DFT results

The (010) surface of Ca2PdAu (P21/m) (8.9 Å film) was studied in r2SCAN+SOC, where its density of states within about 0.2 eV of the Fermi level equals 0.475 states/eV per atom. Within SOGGA, a slab model of the (100) surface of BaCoSi$_2$ (~10 Å thick, indexed on the ordered crystal's axes, outermost Ba replaced by Ca) is found to have a density of states within about 0.2 eV of the Fermi level of 0.776 states/eV per atom.